Formula; Symmetry; Functional; Result
Zn3PbS2Se2; Pmm2; HLE17; calculated minimum vertical band gap 2.339 eV
TaAu3Se4; P-43m; DFT (PBEsol); mean atomic volume 27.1 Å^3/atom